Calculated properties

## LaS on BAs (001)
r2SCAN with HSE06 band edges results
remark: this method failed its lab check
n-type SBH: 1.50 eV
p-type SBH: 0.26 eV

## Pd2B on CdTe (110)
r2SCAN with HSE06 band edges results
remark: this method failed its lab check
n-type SBH: 0.26 eV
p-type SBH: 0.98 eV